DFT results

When CuPd7Ag10 (space group P-1) (closely spaced dopants) is calculated with EAM (force field), the defect–defect interaction energy (negative if attractive) is 0.000 eV.